r²SCAN predicts that cubic AgPtCa6Sr2 (Fm-3m, no. 225) has an absorption of a small sphere in water (400 to 700 nm) of 58 μm²/μm³ and an absorption of a small sphere in water (700 to 1350 nm) of 7.1 μm²/μm³.